Compound  Symmetry  observed  Functional  Remark  Result
SnZnCu2O4  P-3m1  -  PBE+U  doubtful: the smearing may have much effect on the result  density of states within about 0.2 eV of the Fermi energy 0.593 states/eV per atom; maximum site-projected spin moment 0.000 μB
B2 AlTi  -  AlTi (P4/mmm): formation enthalpy = -75 kJ/mol, or -0.39 eV/atom  DFT (LDA)  -  E_f -0.29 eV/atom